[HSE06] Fe2PVO7, (010)-oriented film, about 8 Å thick ({11-20} on the underlying hexagonal axes), with Se for the outermost O: electron affinity χ = 4.95 eV
[MS0] Zr4Fe2Pt2Sb3As (C2) (remark: doubtful: it includes the strain energy of another functional's geometry): formation enthalpy = -0.89 eV atom⁻¹
[r2SCAN+D3(BJ)] Hf2ZrSnSe8 (P2/m), Sb substituting for Se (site 3 of 4), 1 in 16: energy of substitution = 1.86 eV
[r2SCAN+D3(BJ)] WTa2Te6 (#12): average distance d_avg from Te to the 3 nearest atoms = 2.789 Å